[HSE06 on r²SCAN geometries] amorphous oxide with a metal composition of In:Ga:Zn = 2:1:1, In atom (bonded to 6 O; 2.99 Å from the defect) at interstitial H (charge +1; as a hydroxyl; nearest metals In at 2.4 Å, In at 2.5 Å, Ga at 2.6 Å, In at 2.8 Å and In at 3.0 Å) (remark: such values missed their lab check, which had only other elements; a learned potential made the glass): quadrupole coupling C_Q of ¹¹⁵In = -186 MHz
[PBE0-D3(BJ)//ωB97X-D3(BJ)] product complex of the gas-phase ligand exchange MoO2Cl2 + Al(N(CH3)2)3 → MoO2(N(CH3)2)Cl + Al(N(CH3)2)2Cl, multiplicity = 1 (remark: not checked against measurements): enthalpy at 298 K relative to the separated reactants = -225.6 kJ/mol
[r2SCAN meta-GGA] cubic Si (Fd-3m), uniaxial tension along [111] superimposed on a constant hydrostatic pressure of 4 GPa, other stress components relaxed, stress and strain relative to the hydrostatic state: transverse strain (along [1-10], at 15% tensile strain) = -2.1 %, transverse strain (along [1-10], at 17.5% tensile strain) = -2.2 %, transverse strain (along [1-10], at 20% tensile strain) = -2.5 %, transverse strain (along [1-10], at 22.5% tensile strain) = -2.6 %, transverse strain (along [1-10], at 25% tensile strain) = -2.9 %
[HSE06-D3(BJ)//r²SCAN+rVV10 with a CCSD(T) cluster correction] α-cristobalite SiO2(101) with 4.9 single silanols per nm², etch step (*O)3ZrF + HCl(g) → (*O)2ZrClF···*OH (HCl adding across the Zr-O back bond; Zr in place of the reacting Si atom), 1.63 nm² cell (remark: not checked against measurements): reaction energy (from the separated reactants to the product) = -0.65 eV
[r²SCAN+rVV10] 5-atom Sb cluster on bare Ti-terminated TiN(111), before reaction with the surface (remark: this method missed its lab check; a larger cell may hold a lower, longer shape; the program warned about an electronic state; the slab's magnetism may be an artefact; the heaped form may be barely stable, or a saddle): energy of the heaped or upright form less the flat-lying form = 4.98 eV
[LAK ΔSCF on r²SCAN geometries] Mo(110)/a-SiO2/Mo(110) (+1.8 O/nm²), Si atom (bonded to 2 O at 1.66 to 1.73 Å and 3 Mo at 2.38 to 2.97 Å; 2.0 Å into the amorphous SiO2 from the electrode's outer plane) in a stack (remark: atoms' shifts narrowly missed their lab check; one small model of the interface; the stack has a lower, rebuilt form; the shift's zero is unsure by a few tenths of an eV; the frozen core made Si's shifts 12% too large in test molecules): core-level Si 2p binding-energy shift (relative to the mean line 3 to 5.5 Å from the metal in the amorphous SiO2) = -2.97 eV
[r²SCAN+rVV10] bare Mo(110), surface Mo atom (bonded to 10 Mo, and to C and F of the adsorbate; level with the adsorbate-free surface's top heavy atom; one of 3 alike) beside reacted hexafluorobutadiene (split into C4F4 (on Mo) and 2 × F (on Mo)), coverage 0.89 per nm² (remark: other products may be lower): shortest bond length Mo-Mo = 2.70 Å, longest bond length Mo-Mo = 3.14 Å, bond length Mo-C (to the adsorbate) = 2.15 Å, bond length Mo-F (to the adsorbate) = 2.28 Å
[r2SCAN meta-GGA] crystalline InGaZnO4 (R3m) containing 7.7×10²⁰ cm⁻³ of substitutional Nb on 6.25% of the Ga positions, crystal with separate Ga and Zn layers, neutral dopants in a periodic supercell, undoped r2SCAN lattice parameters, Cs site symmetry, without SOC (remark: the same calculation in HSE06 missed its lab check; another form is close in energy, and other methods may prefer it): optical effective mass along c (undoped host with as many electrons in rigid bands) = 0.395 m_e, optical effective mass perpendicular to c (undoped host with as many electrons in rigid bands) = 0.389 m_e
[HSE06 on r²SCAN geometries] non-crystalline In-Zn oxide of metal composition In:Zn = 5:1, In atom (bonded to 6 O; 3.58 Å from the defect) at interstitial H (charge -1; as a hydroxyl; nearest metals In at 2.4 Å, In at 2.6 Å, In at 2.6 Å, In at 2.9 Å and In at 3.0 Å) (remark: such values missed their lab check, which had only other elements; a learned potential made the glass; it may ionize in a larger cell; metals trap two of the electrons, and in HSE06 such forms are almost never as stable as charge +1; includes a lasting rearrangement of the glass): quadrupole coupling C_Q of ¹¹⁵In = 145 MHz
[RPBE//r²SCAN+rVV10] NH2/H-terminated AlN(10-10), with one NH2 per surface Al and one H per surface N, reaction N-H* + AlMe2(OiPr) → N-AlMe(OiPr)* + CH4 (first ligand exchange), 0.93 nm² supercell (remark: not checked against measurements): adsorption energy before reaction (negative if bound) = -0.16 eV, reaction energy (from the separated reactants to the separated products, at the best site found) = -1.36 eV
[r²SCAN with HSE06 band edges] diamond-cubic Ge (Fd-3m), Cl_i defect, Δμi = 0 for all elements, relative to the elemental phases (remark: an unsure finite-size correction; a lower state may be missing; not checked against measurements): formation energy with Fermi level in mid gap = 1.90 eV, most stable charge with Fermi level in mid gap = 1 e
[r²SCAN-D4/SMD//B3LYP-D4] hydrolytic cleavage of the silicon–germanium bond of the SiGe model compound Si(GeH3)(OH)2-GeH3 facilitated by aqueous NH3, 1 M etchant, 3 more waters treated explicitly, associative channel (remark: this method missed its lab check; the change with temperature is unreliable; ωB97M-V's barriers for Ge and SiGe are far above those from measured etch rates): log10 of the Eyring rate per bond in s⁻¹ (80 °C, 1 mol/L of etchant) = 3.6
[rev-vdW-DF2] CH3C(O)CHC(CH2)O on Ru(10-15): net Bader charge on the adsorbate = -0.92 e, work function change on adsorption (one adsorbate per 1.35 nm²) = -0.29 eV, highest harmonic wavenumber of the adsorbate = 3079 cm-1
[r²SCAN+rVV10] clean Si(001)-2×1, reaction Ge (adatom) + Si (top layer) → Ge (top layer) + Si (adatom) (an adatom's exchange into the top layer), 2.36 nm² cell (remark: not checked against measurements; a bare dimer is flat rather than buckled in some state; a structure isn't fully relaxed; its electronic state is in doubt; the path was followed in a higher electronic state): activation barrier = 0.90 eV, reverse barrier = 0.26 eV
[HSE06 hybrid DFT] bixbyite In2O3, Ni_In defect, 6-fold O-coordinated In site, mean distance 2.18 Å, total magnetic moment 0 μB for q = +1 and 1 μB for q = 0 (remark: a lower electronic state was found; such values missed their lab check): relaxation energy (charge +1, from the geometry of charge 0) = 1.05 eV, Huang Rhys factor (charge +1, from the geometry of charge 0) = 23, effective phonon energy (charge +1, along the +1/0 configuration coordinate) = 42 meV, relaxation energy (charge 0, from the geometry of charge +1) = 1.07 eV, Huang Rhys factor (charge 0, from the geometry of charge +1) = 28, effective phonon energy (charge 0, along the +1/0 configuration coordinate) = 35 meV
[ωB97M-V//ωB97X-D3(BJ)] unimolecular decomposition TaFCl3⁻ → Cl + TaFCl2⁻ in vacuum (remark: not checked against measurements; spin-contaminated): dissociation energy at 0 K = 5.05 eV